Computed values

the first transition state in the aqueous cleavage of the Si-P bond of SiH2(OH)-PH2 (a cluster model of phosphorus-doped silicon) by NH2O⁻, 3 further explicit waters, etchant at 1 mol/L, associative path; at this point: Si-O forms by B3LYP-D4/C-PCM → Si–P_LG distance (LG: leaving group) 2.269 angstrom, imaginary-mode frequency νi (magnitude) 72 cm⁻¹, d(Si–O) of the forming bond 2.495 angstrom, entering group–reaction centre–leaving group angle 77 °
amorphous phase of Ta3N5, reaction Ta-N + H2 → Ta-H + H-N of one molecule with one Ta-N bond, at one representative 2.01 Å Ta–N bond, attacked Ta coordinated by 6 N, leaving N by 4 Ta at 87°, 94° and 152° to that bond by r2SCAN+rVV10 (remark: a learned potential made the glass; other bonds change too; the attacked bond doesn't fully break) → change in zero-point energy on reaction (from the free molecule and the empty glass) 0.25 eV
GaSb (space group F-43m) doped with 5.5×10²⁰ cm⁻³ Se occupying 3.12% of the Sb sublattice, non-SOC calculation, ordered array of charge-neutral dopants, undoped r2SCAN+rVV10 cell parameters by LAK on r2SCAN geometries (remark: not checked against measurements) → doping-induced energy shift of the bottom level of the split CB edge manifold -0.357 eV, spectral weight of the lowest level of the split conduction band edge 46 %, shift of the second-lowest split CBM level upon doping 0.044 eV, Bloch spectral weight of the next-to-lowest level of the split CB edge 49 %
NH2N(a) → NH2(a) + N(a) on the Rh(100) facet by rev-vdW-DF2 → breaking N–N bond length in the transition state 1.98 angstrom, absolute value of the transition-state imaginary frequency, frozen slab 349 cm⁻¹, net adsorbate charge at the transition state from Bader analysis -0.59 e, E_ZPE(TS) − E_ZPE(IS) -0.05 eV
amorphous mixed oxide of indium, gallium and zinc in the atomic proportions 1:4:1, In atom (neighbours O at 2.03, 2.15, 2.16, 2.18, 2.32 and 2.34 Å; nearest metal Ga at 2.97 Å; 2.87 Å from the defect) at interstitial H (charge +1; as a hydroxyl; nearest metals Ga at 2.2 Å, Zn at 2.4 Å, Ga at 2.7 Å, In at 2.8 Å and In at 2.9 Å) by LAK on r2SCAN geometries (remark: such values missed their lab check, which had only other elements; a learned potential made the glass) → ¹¹⁵In quadrupolar coupling constant C_Q -223 MHz, asymmetry ηQ of the quadrupole coupling tensor 0.29
monoclinic hafnium oxide (P21/c), La-C pair (LaHf–CO), q = +3, 3-fold coordinated O site, host O–Hf bond lengths 2.04–2.14 Å by r2SCAN meta-GGA → Bader charge of one O atom 4.6 Å from the defect center -1.31 e
cubic yttrium oxide (Ia-3), Ca-Ca pair (CaY–CaY), lowest formation energy configuration for each q by DD-r2SCAN (remark: not checked against measurements) → V_rel (q = 0) 7.1 Å³, minimum dE_f/dε over defect orientations for biaxial tensile strain in the (001) plane, charge state 0 -191 meV/%, max. slope of formation energy vs. (001) biaxial tensile strain across orientational variants of the defect, charge 0 -5 meV/%, minimum ∂E_form/∂ε over orientations, uniaxial tension along [110] with lateral relaxation, charge state 0 -92 meV/%, strain sensitivity of the defect formation energy under [110] uniaxial tensile stress, signed maximum over orientations (q = 0) 27 meV/%
N2O(ads) → N2(ads) + O(ads) on Ir(111) at a CO precoverage of 7.8 nm⁻², supercell area of 1.03 nm² by harmonic transition-state theory on optB88-vdW//rev-vdW-DF2 (remark: the same calculation in rev-vdW-DF2 missed its lab check on clean surfaces' barriers) → log10 of the reverse reaction rate per site in s⁻¹ at unit coverages and 300 °C -5.4, log₁₀ of the reaction probability per gas-surface collision at 300 °C, without blocking by the layer -1.8
intermediate 1 for Si-N scission in Si(NHSiH3)2(NH2)-NHSiH3 (Si3N4 cluster model) by aqueous H2PO4⁻, 3 further explicit waters, etchant at 1 mol/L, associative path; at this point: adduct by B3LYP-D4/C-PCM → Si–N_LG distance (LG: leaving group) 1.754 angstrom, Si-O bond length (entering group) 1.776 angstrom, angle between the newly formed bond and the leaving-group bond 95 °
amorphous ternary oxide containing gallium and zinc in a mole ratio of 5 to 1, Ga atom (bonded to 4 O; 3.57 Å from the defect) at interstitial H (charge -1; as a hydroxyl; nearest metals Ga at 2.4 Å, Ga at 2.6 Å, Zn at 2.7 Å, Ga at 3.0 Å and Ga at 3.2 Å) by r2SCAN meta-GGA (remark: such values missed their lab check; a learned potential made the glass; metals trap two of the electrons; includes a lasting rearrangement of the glass) → C_Q(⁷¹Ga) -17.7 MHz, asymmetry ηQ of the quadrupole coupling tensor 0.86
third transition state in the aqueous cleavage of the Si-Si bond of Si(OH)2-Si on an edge of a ten-atom cage cut from silicon and capped with H, as on a (100) face (a cluster model of silicon) by NH2O⁻, 3 further explicit waters, etchant at 1 mol/L, associative path; at this point: H transfer by ωB97M-V/SMD//B3LYP-D4 → IAO charge on the central Si atom 1.53 e, intrinsic atomic orbital (IAO) charge of the departing silicon -0.16 e
GaF3(01-12) + 1 GaF3 unit, ligand transfer F* + HCl → Cl* + HF, which hands Cl to the added Ga atom (originally bonded to 6 F), 2.01 nm² supercell by transition-state theory on HSE06-D3(BJ)//r2SCAN+rVV10 (remark: r2SCAN+rVV10 missed its lab check on barriers; a barrierless path may exist; a surface atom is also pulled from its site; the saddle may be that of another motion) → log10(rate/s⁻¹) per free site, from the gas at 1 Torr and 150 °C -0.2, log10(rate/s⁻¹) per free site, from the gas at 1 Torr and 250 °C 0.4, log10(rate/s⁻¹) per free site, from the gas at 1 Torr and 350 °C 0.7, log10 of the rate constant (s⁻¹) from the adsorbed state at 150 °C 6.4, log10 of the rate constant (s⁻¹) from the adsorbed state at 250 °C 7.4, log10 of the rate constant (s⁻¹) from the adsorbed state at 350 °C 8.1